formula; space group; theory; Im ε_inter at ħω = 3 eV; Im ε_inter at ħω = 5 eV
Fe2Co; Cmmm, #65; r²SCAN; 16; 5.3